Simulation summary

NiGe [P63/mmc]
functional: r²SCAN
magnetic moment per atom: 0.00 μB/atom

Rb2BaMo2O8 [R-3m]
functional: r²SCAN+rVV10
magnetic moment per atom: 0.00 μB/atom